First-principles data

DFT (r2SCAN) gives an I_Te center (site 1 of 3) in Zn₇S₄Te₃ (space group R3m, no. 160) (sublattice concentration 1/9) a substitutional energy of 1.33 eV. DFT-PBEsol gives a Sn_In center in La-Ir-In compound La₃Ir₈In (space group R3m, no. 160) (sublattice concentration 1/4) a substitutional energy of -0.01 eV.